Calculated properties

amorphous SiO2 with 4.1 F per nm², etch step (*O)SiF3 + ClF3(g) → *OClF2 + SiF4(g) (ClF3 breaking the last Si-O back bond; once the site has reacted with 2 HF), at the Si that starts bonded to F at 1.56, F at 1.57, F at 1.57 and O at 1.60 Å, whose 1.60 Å bond breaks, 1.45 nm² cell by HSE06-D3(BJ)//r2SCAN+rVV10 with a ωB97M-V cluster correction (remark: not checked against measurements; a better way to the gas may need less; one patch of a glass that a learned potential made; one site of one small amorphous model; the surface is metastable, as it has a lower form) → desorption energy of the gas-phase product 0.38 eV